First-principles data

We ran optB88-vdW//rev-vdW-DF2 on (CH3)2NNH2 adsorbed on Rh(111) precovered with 1.9 (MeCp) per nm² (1.57 nm² cell) (remark: the same calculation in rev-vdW-DF2 missed its lab check on clean surfaces) and found that its adsorption energy (negative if bound) is -1.36 eV.
We ran r²SCAN+rVV10//rev-vdW-DF2 on C2H2 adsorbed on Al-terminated D023-ZrAl3(110) (remark: the same calculation in rev-vdW-DF2 missed its lab check) and found that its adsorption energy (negative if bound) is -2.78 eV and its formation energy (against CH4(g) and H2(g)) is 2.13 eV.
We ran optB88-vdW//rev-vdW-DF2 on Ru(dmpd)2 adsorbed on Ru(0001) precovered with 1.3 dmpd per nm² (1.59 nm² cell, dmpd: 2,4-dimethylpentadienyl) (remark: the same calculation in rev-vdW-DF2 missed its lab check on clean surfaces) and found that its adsorption energy (negative if bound) is -1.18 eV and its change in adsorption energy from the clean surface (positive if weaker) is 0.23 eV.
When CoCp(CO)2 adsorbed on chlorinated rutile TiO2(110), with 2.6 terminal Cl and 2.6 bridging Cl per nm² (adsorbed as the whole molecule, 0.87 per square nanometre) is calculated with r²SCAN+rVV10 (remark: not checked against measurements; depends on the slab's thickness), the adsorption energy (negative if bound) is -1.15 eV.